Calculated properties

We ran HSE06 on the Se–vacancy pair (Se_{Si}–Vac_{Si}) in c-Si (charge +1, spin 1/2, about Cs symmetry, nucleus: Si with 3 Si at 2.36 to 2.48 Å, 3.68 Å from the atom with the most spin, mean of 2 alike) (remark: the isotropic part lacks core polarization) and found that its ²⁹Si Fermi contact term is -35.7 MHz and its ²⁹Si anisotropic HFCC A_aniso (A∥ = A_iso + 2A_aniso) is -2.34 MHz.